At the ωB97M-V/SMD//B3LYP-D4 with 12 explicit outer waters and a learned potential's vibrations level, the aqueous conversion of [Cu(C7H6N2)(H2O)5]²⁺ (octahedral, doublet, ligand bound by 1 ring N, protonated at ring N) to [Cu(C7H6N2)(H2O)4]²⁺ (square pyramidal, doublet, ligand bound by 1 ring N, protonated at ring N) (balanced by liquid water; ligand, in any protonation state: benzimidazole) (remark: not checked against measurements; unsure by about 10 kJ/mol) shows a ΔG⦵ at 25 °C of 5.0 kJ mol⁻¹.
At the DFT-PBEsol level, molybdenum at the coincidence-lattice interface between Rh(111) and the N-terminated (000-1) face of wurtzite-structure AlN (1 solute per 0.75 nm², 4:3 surface unit cell match, twist angle 30°, AlN strain -0.1% and -0.1%) (remark: the same calculation in r2SCAN missed its lab check; an idealized interface, with no sites tried inside the AlN; includes a transfer of charge that parted faces wouldn't have) shows a change in ideal work of separation per segregant atom, Rice-Wang thermodynamic model, segregant on the AlN fracture surface (negative if embrittling) of -1.43 eV.
At the RPBE level, near-interface V_O for SiO2 on the polar c-plane faces of 4H-SiC (5.2 Å into the amorphous SiO2 from interface 1, the Si face, (0001), of 4H-SiC against SiO2, total charge 0, reaction: Si-Si + a free H atom → Si• + H-Si, or a bridge of H) (remark: one path at one site in one model; not checked against measurements) shows an E_final (ref. neutral site + isolated H atom) of -1.23 eV.
According to r²SCAN on HSE06 geometries, a C-on-Si substitution complexed with a Mg-on-Si substitution (C_Si–Mg_Si) in beta-trisilicon tetranitride (charge -1, spin 1/2, about C1 symmetry, nucleus: C with 3 N at 1.31 to 1.42 Å, part of the defect, 2.65 Å from the atom with the most spin) has an atomic spin population (Voronoi partitioning) of -0.001 electrons.
According to ωB97M-V/SMD//B3LYP-D4, HF-assisted Ge–F bond hydrolysis in aqueous [GeF4-F]⁻ (extra explicit waters: 3, etchant: 1 M, mechanism: associative) (remark: this method missed its lab check) has an activation free energy at 25 °C (largest rise from the reactants or any earlier minimum, on or off the pathway) of 73.8 kJ mol⁻¹ and a log10 k (Eyring, per bond, k in s⁻¹, 25 °C, 1 M etchant) of -0.1.
At the transition-state theory on rev-vdW-DF2 with r²SCAN+rVV10's prefactor level, a single S adatom on monolayer 1T-ZrS2 (remark: the same calculation in r2SCAN+rVV10 missed its lab check on barriers) shows a single-path hopping rate in the most favourable direction at 25 °C of 5700 s⁻¹, a single-path hopping rate in the most favourable direction at 100 °C of 420000 s⁻¹, a single-path hopping rate in the most favourable direction at 250 °C of 5.6e+07 s⁻¹ and a single-path hopping rate in the most favourable direction at 400 °C of 8.4e+08 s⁻¹.
At the r²SCAN on HSE06 geometries level, an Y-on-Al substitution complexed with the N self-interstitial (Y_Al–N_i) in AlN (aluminium nitride) (charge 0, spin 1/2, about Cs symmetry, nucleus: Y with 6 N at 2.16 to 2.86 Å, part of the defect, 2.28 Å from the atom with the most spin) (remark: the isotropic part lacks core polarization) shows a ⁸⁹Y Fermi contact coupling a_iso of 7.16 MHz and a ⁸⁹Y dipolar hyperfine coupling constant T (A∥ = A_iso + 2T) of -6.63 MHz.
According to DFT-HSE06, Ca on Zr's site next to interstitial H in monoclinic ZrO2 (P21/c) (in its lowest form at each charge) (remark: the pair may not be bound; not checked against measurements) has a hydrostatic strain-induced shift in formation energy for charge state q = -3 at ΔV/V = -1.5%, with E_F at the valence band maximum of 239 meV, a hydrostatic strain-induced shift in formation energy for charge state q = -3 at ΔV/V = +1.5%, with E_F at the valence band maximum of -187 meV, a formation enthalpy change of the defect in charge state -3 with +2% equibiaxial strain in the (001) plane, Fermi energy at the valence-band edge of -516 meV, a formation energy relative to the unstrained crystal at -1% strain under [100] uniaxial stress, charge -3, Fermi energy at the valence band edge of 173 meV and a formation energy relative to the unstrained crystal at +1% strain under [100] uniaxial stress, charge -3, Fermi energy at the valence band edge of -172 meV.
According to PBE0-D3(BJ)/SMD//B3LYP-D4, the aqueous oxidation of the Ge-Ge bond of Ge(GeH3)2(OH)-GeH3 (a cluster model of germanium) by H2O2 with HF (3 further explicit waters, etchant at 1 mol/L, its parts already together, multistep oxidation) (remark: this method missed its lab check; the change with temperature is unreliable; ωB97M-V's barriers for Ge and SiGe are far above those from measured etch rates) has a log10 of the Eyring rate constant per bond (s⁻¹) at 80 °C and 1 M preassociated etchant of -7.4.
According to r²SCAN+rVV10, a 6-atom Sn cluster on bare RuO2(110) (lowest form found, unreacted with the surface) (remark: this method missed its lab check; a larger cell may hold a lower, longer shape; the slab's magnetism may be an artefact; the flat form isn't level) has an energy released per atom when isolated adatoms aggregate into the cluster (positive if exothermic) of -0.30 eV, an E_detach (one atom to an isolated adatom) of -0.55 eV, a cluster binding energy per atom with respect to atoms in vacuum (> 0 if bound) of 3.94 eV and a fragmentation energy, N → 3 + 3 atoms, both fragments adsorbed of -0.34 eV.
According to DFT-r2SCAN, an In atom (bonded to 4 O; to 5 O without the defect; 2.29 Å from the defect) at interstitial H (charge -1; as a hydroxyl; nearest metals In at 2.3 Å, Zn at 2.3 Å, Zn at 2.6 Å, In at 2.7 Å and In at 2.8 Å) in amorphous In-Ga-Zn-O (In:Ga:Zn = 3:1:1) (remark: such values missed their lab check, which had only other elements; a learned potential made the glass; it may ionize in a larger cell; metals trap two of the electrons, and in HSE06 such forms are almost never as stable as charge +1) has a ¹¹⁵In quadrupole coupling C_Q (eQV_zz/h) of 393 MHz and an electric field gradient asymmetry parameter of 0.28.
At the DFT-r2SCAN level, interstitial H in Ta4N3 (I4/mmm) (most stable site, H next to 6 Ta) shows a lowest of the three local vibrational mode energies of H (host atoms fixed) of 54 meV, a second-lowest of the three local vibrational mode energies of H (host atoms fixed) of 54 meV and a highest vibrational mode energy ħω of H (host atoms fixed) of 147 meV.
At the optB88-vdW//rev-vdW-DF2 level, the surface reaction Zr(CH3)Br3* + H* → ZrBr3* + CH4* on D0₂₃-structured ZrAl3(110) terminated by Al (remark: this method puts whole depositions too far uphill) shows a reaction energy relative to isolated adsorbed species, without coadsorbate interactions of 0.29 eV.
According to DFT-r2SCAN, a Zn atom (bonded to 4 O; 3.10 Å from the defect) at an O vacancy (charge +2; the missing O was bonded to 1 In and 3 Zn; nearest metals Zn at 2.2 Å, Zn at 2.4 Å, Zn at 2.4 Å, In at 2.6 Å and Zn at 3.1 Å) in a-InZnO (In:Zn = 1:3) (remark: not checked against measurements; a learned potential made the glass; without the cell's charged background, about 0.2 eV higher per unit of positive charge; with the core hole its sign may differ) has a Zn 1s XPS binding energy shift (initial-state approximation) referenced to the mean of all Zn sites in the defect-free film of -0.07 eV and an initial-state ΔBE(Zn 1s) vs. the same atom without the defect of 0.00 eV.
At the DFT-r2SCAN level, a Ga atom (neighbours O at 1.81, 1.85 and 1.87 Å; H at 1.63 Å; nearest metal Ga at 3.00 Å; 1.63 Å from the defect) at an O vacancy holding two H (charge +2; as one H on metal and a hydroxyl; the missing O was bonded to 3 Ga and 1 Zn; nearest metals Ga at 1.8 Å, Ga at 2.0 Å, Ga at 2.4 Å, Zn at 2.7 Å and Ga at 3.5 Å) in amorphous In-Ga-Zn-O (In:Ga:Zn = 1:4:1) (remark: not checked against measurements; a learned potential made the glass; without the cell's charged background, about 0.2 eV higher per unit of positive charge; with the core hole its sign may differ) shows a Ga 1s XPS binding energy shift (initial-state approximation) referenced to the mean of all Ga sites in the defect-free film of 0.23 eV and an initial-state ΔBE(Ga 1s) vs. the same atom without the defect of 0.31 eV.
At the r²SCAN+rVV10 on r²SCAN geometries level, an extra Co atom in amorphous SiOₓ with x = 1.75 (charge state +3, E_F at midgap, averaged over the lowest-energy site of each cell) (remark: not checked against measurements; the glass is a bond-switching model; charge or spin leaves the guest in some cells) shows an E_sol vs. bulk Co of 8.52 eV and a solution energy relative to an isolated Co atom of 3.63 eV.
At the r²SCAN on HSE06 geometries level, a Mn-on-In substitution (Mn_In) in InP (indium(III) phosphide) (q = -1, S = 5/2, approximately T_d symmetry) shows a net unpaired spin on all indium atoms combined of 0.19 electrons, a net unpaired spin on all manganese atoms combined of 4.57 electrons and a net unpaired spin on all phosphorus atoms combined of 0.24 electrons.
According to PW6B95-D3(BJ)//ωB97X-D3(BJ), the reactant complex of the gas-phase abstraction Ti(CH3CH(CH3)O)4 + CH3 → Ti(CH3CH(CH2)O)(CH3CH(CH3)O)3 + CH4 (doublet) (remark: not checked against measurements) has a H(298 K) − ΣH(free reactants, 298 K) of -8.1 kJ mol⁻¹.
At the DFT-r2SCAN level, Zn on Ti's site in amorphous Ti42Si8N50 (mean over sites) (remark: not checked against measurements; a learned potential made the glass; other atoms move most in some hops; sites were chosen for an easy hop of the host's atom) shows a ΔQ relative to Ti self-diffusion (ΔE_m − E_b, vacancy mechanism, E_b > 0 for attraction) of -0.93 eV.
At the PBEsol on HSE06 geometries level, Tc on Hf's site in monoclinic HfO2 (P21/c) (charge 0, spin 3/2, about C1 symmetry, nucleus: Hf with 7 O at 2.05 to 2.27 Å, 3.35 Å from the atom with the most spin) shows an atomic spin population (Voronoi partitioning) of 0.010 electrons.
According to DFT-HSE06, interstitial H in diamond-cubic Ge (Fd-3m) (at the measured lattice, charge 0, spin 1/2, about D3d symmetry, nucleus: Ge with 4 Ge at 2.45 Å, 4.02 Å from the atom with the most spin, mean of 12 alike) (remark: this charge is never the stable one; probably depends on the cell's size) has an atomic spin population (Voronoi partitioning) of 0.002 electrons and a N_s↑ − N_s↓ in the atom's PAW sphere of 0.001 electrons.
According to DFT-r2SCAN, Ti diffusion along the symmetric tilt grain boundary of hcp Ru with boundary plane (11-24) and tilt axis [1-100] (remark: this method missed its lab check) has an activation energy for diffusion along [1-100] (including any defect formation energy) of 2.88 eV, an activation energy for diffusion along [22-4-3] (including any defect formation energy) of 2.75 eV, an activation energy in the easiest direction minus the bulk value of -2.31 eV and a segregation-corrected activation energy difference, Q_gb + E_seg − Q_bulk (easiest direction) of -2.68 eV.
According to DD-PBE0 on HSE06 geometries, Sn on Si's site next to interstitial Cu in α-quartz SiO2 (P3221) (charge +2, spin 1/2, about C1 symmetry, nucleus: Si with 4 O at 1.57 to 1.68 Å, 2.75 Å from the atom with the most spin) (remark: the isotropic part lacks core polarization) has an isotropic HFCC of ²⁹Si of 2.73 MHz and an A_dip(²⁹Si) (A∥ = A_iso + 2A_dip) of -0.58 MHz.
According to ωB97M-V/SMD//B3LYP-D4, aqueous cleavage of the Si-P bond in SiF3-PH2 (cluster model of phosphorus-doped silicon) by HF2⁻ (extra explicit waters: 3, etchant: 1 M, mechanism: associative) (remark: this method missed its lab check; no saddle was found, so a constrained structure stands in for it; in ωB97M-V/SMD it lies below a neighboring minimum, so is no barrier from that side) has a G_rel of the 1st TS (forming Si–F bond, 25 °C, zero at separated reactants) of 29.7 kJ mol⁻¹.